Calculated properties

Pb2ZnSnTe4 (No. 123), under 1 GPa by r2SCAN → computed E_g 0.00 eV
Au2Ni3B2 (C2/m) by r2SCAN → mean atomic volume 11.0 A^3/atom